DFT results

According to LDA, Ge2SbGaTe5 in No. 156 has a DOS within ~0.4 eV of E_F of 0.315 states/eV per atom.
At the PBE level, Ga substituting for Al (site 2 of 5) in WCrAl10 in P312 (1 in 30) shows a DOS within ~0.4 eV of E_F of 0.253 states/eV per atom.